First-principles data

r2SCAN molecular dynamics predicts that one impact of a neutral 50 eV Kr atom on Si0.5Ge0.5(100)-(2×1), with one Cl on each dimer atom (incident along the normal, on a line that passes 0.53 Å from Cl 2.0 Å above the top and 1.22 Å from Ge at the top, slab at 0 K) (remark: not checked against measurements; the slab is thin for this impact; one trajectory, not a mean) has a kinetic energy of the reflected Kr of 2.06 eV, a share of its energy that the reflected Kr keeps of 4.1 %, an exit angle of the reflected Kr (from the normal) of 25 degrees and a scattering angle of the reflected Kr (from its incident direction) of 155 degrees.